DFT results

Ga6AlBN4As4 (P1, no. 1), biaxial ε_∥ = +3%, (001) plane | PET-OMat-S+D3(BJ) (machine-learned potential) | average volume per atom 16.2 Å3/atom
PtNi2CuRu4 (P4mm, no. 99) | DFT (PBEsol) | average volume per atom 12.6 Å3/atom
CdB2O4 (I4/m, no. 87), ε_[001] = -2.4%, uniaxial | DFT-LDA | average volume per atom 9.3 Å3/atom
WBi2 (I4/mcm, no. 140) | rev-vdW-DF2 | average volume per atom 25.0 Å3/atom
WCr2PtC (P4/mmm, no. 123), biaxial ε_∥ = +0.5%, (001) plane | r2SCAN meta-GGA | average volume per atom 12.8 Å3/atom
Ni2Cu3Ag3Al2 (Pm, no. 6) | EAM (force field) | average volume per atom 14.5 Å3/atom
Mg3Pd4Ga2 (P-3m1, no. 164), biaxial ε_∥ = +2.4%, (0001) plane | DFT (PBEsol) | average volume per atom 15.7 Å3/atom
Na2SnCl4I2 (I4/mmm, no. 139) | DFT (PBEsol) | average volume per atom 30.2 Å3/atom
LaFCl2 (P63/mmc), -0.8% biaxial strain in the (0001) plane | HSE06+D3 | average volume per atom 24.3 Å3/atom
KAgO2 (Pmmm), -2% biaxial strain in the (001) plane | HSE06 hybrid DFT | average volume per atom 15.6 Å3/atom
ordered Mg2Zn0.5Hg0.5As2 (P3m1, no. 156), ε_[0001] = -4.5%, uniaxial | r2SCAN meta-GGA | average volume per atom 20.3 Å3/atom
Hf6CN2 (P-31m, no. 162) | SevenNet-0 (machine-learned potential) | average volume per atom 15.8 Å3/atom
MoRu2Ni (P4/mmm) | r2SCAN meta-GGA | average volume per atom 13.3 Å3/atom
Ti2Ag5 (R-3m), at 6 GPa | r2SCAN meta-GGA | average volume per atom 16.5 Å3/atom
CrFe2Ni5 (I4/mmm, no. 139) | DFT (PBEsol) (remark: doubtful) | average volume per atom 10.7 Å3/atom
GeSi5 (P-3m1, no. 164) | r2SCAN meta-GGA | average volume per atom 20.5 Å3/atom
Nb6C (P-31m, no. 162) | HSE06 hybrid DFT | average volume per atom 16.7 Å3/atom
Ru3Co (Pmm2) | r2SCAN meta-GGA | average volume per atom 12.9 Å3/atom
AgSn2InTe4 (P2/m, no. 10), biaxial ε_∥ = -1.5%, (100) plane | DFT (PBEsol) | average volume per atom 27.8 Å3/atom
ZrTi4Ir (C2/m, no. 12), biaxial ε_∥ = +1.5%, (001) plane | DFT (PBEsol) | average volume per atom 16.9 Å3/atom
ordered W1.5Mo1.5Pt (P-4m2, no. 115), biaxial ε_∥ = +2.4%, (001) plane | DFT (PBEsol) | average volume per atom 15.5 Å3/atom
ordered Ga0.2Al0.8P0.4As0.6 (R3m, no. 160) | HSE06 hybrid DFT | average volume per atom 21.8 Å3/atom
Pd2NiSn4 (R-3m, no. 166), ε_[1-100] = +1.5%, uniaxial | PET-OMat-S (machine-learned potential) | average volume per atom 20.9 Å3/atom
Ga4As3Sb (P-43m) | DFT (PBEsol) | average volume per atom 24.1 Å3/atom
Pd3In2Sn3 (R-3m), at 10 GPa | r2SCAN+rVV10+SOC | average volume per atom 18.4 Å3/atom
CuSbAs (P213), at 1 GPa | MS1 | average volume per atom 18.9 Å3/atom
InAl3PSb3 (R3m) | r2SCAN meta-GGA | average volume per atom 28.5 Å3/atom
V3Al (P4/mmm, no. 123) | r2SCAN meta-GGA | average volume per atom 13.8 Å3/atom
K2PdNiH6 (P-3m1, no. 164) | HSE06 hybrid DFT | average volume per atom 13.9 Å3/atom
Mg3S2Te (P-3m1, no. 164) | DFT (PBEsol) | average volume per atom 20.0 Å3/atom
CrAg3 (I4/mmm, no. 139) | SevenNet-l3i5 (machine-learned potential) | average volume per atom 17.7 Å3/atom
Ag3VSe4 (Ima2) | SevenNet-l3i5 (machine-learned potential) | average volume per atom 25.3 Å3/atom